Computed values

beta-Ga2O3 [C2/m], Be on Ga's site next to Fe on Ga's site, charge -1, spin 5/2, on the Ga site with 4 O at a mean 1.84 Å and the Ga site with 6 O at a mean 2.00 Å, about C1 symmetry, nucleus: Ga with 6 O at 1.92 to 2.18 Å, 2.94 Å from the atom with the most spin
functional: DD-PBE0 on HSE06 geometries
e²qQ/h for ⁶⁹Ga: 10.8 MHz
site spin magnetisation (Voronoi-cell integration): 0.002 electrons

GaN (gallium(III) nitride), vacancy–indium defect pair (Va_Ga–In_Ga), charge -1, spin 1, about Cs symmetry, nucleus: Ga with 4 N at 1.92 to 1.95 Å, 1.93 Å from the atom with the most spin, mean of 2 alike
functional: HSE
remark: the sign means little, as η is near 1
e²qQ/h for ⁶⁹Ga: -9.59 MHz
EFG asymmetry parameter η: 0.98